With rVV10, we obtain for InSnGaF₆ (P3) a second-order elastic constant C13 of 11.20 GPa, a second-order elastic constant C33 of 17.94 GPa, a second-order elastic constant C44 of 13.11 GPa, a νH of 0.285, a longitudinal wave velocity of the polycrystalline aggregate of 2.766 km/s and a vt (polycrystal) of 1.517 km/s.
With r2SCAN meta-GGA, we obtain for LaRu2 (Fd-3m) (on the lattice of LaCo2) a N(E) within ~0.2 eV of EF of 1.152 states/eV per atom.